Formula, Symmetry, System, Functional, Remark, Calculated smallest direct gap [eV]
AuSeH, No. 2, -, r2SCAN+rVV10, -, 1.175
Ca2Cu4Te3Se, No. 8, P = 3 GPa, rev-vdW-DF2, -, 0.457
La3Au3SbP2H3, No. 146, lattice fixed to that of La3Au3SbAs2H3, r2SCAN0, -, 1.730
InAl4P3As2, No. 160, P = 4.5 GPa, DD-r2SCANH, -, 3.064
Ti2PtS3Se3, No. 156, lattice fixed to that of Sn2PtS3Se3, HSE06+D3(BJ), -, 0.468
KAlSbH, No. 160, -, DFT-PBEsol, -, 1.925
InGa3PSb3, No. 25, -, M08-HX, doubtful, 2.793
Cu2ZnSiSe2Te2, No. 42, -, DFT-r2SCAN, -, 0.453